Formula & Symmetry & System & Theory & Wavenumber of the lowest-lying optical phonon at the Brillouin zone centre (negative if imaginary) [1/cm] \\
\hline
C$_{32}$H$_{34}$N$_{2}$O$_{2}$S$_{2}$ & P$\bar{1}$ & P = 3 GPa & PET-OMat-S+D3(BJ) (machine-learned potential) & 51.24 \\
NbWAl$_{6}$ & Cmmm & - & PBEsol & -46.28 \\
Cs4CdAs2 & R-3m & - & PET-OMAD-S+D3(BJ) (machine-learned potential) & 35.14 \\
SnGeO4 & Cmmm & - & PBEsol & 116.0 \\